DFT results

crystal  system  functional  remark  defect level (0/-1) above EV of a-In3GaZn2O8 [eV]
Cu on In's site near the interface of amorphous HfO2 on amorphous In3GaZn2O8  0.6 Å into the amorphous In3GaZn2O8 from interface 2, at a site bonded to 6 O  HISS  one site in one model; not converged with the cell's size  1.28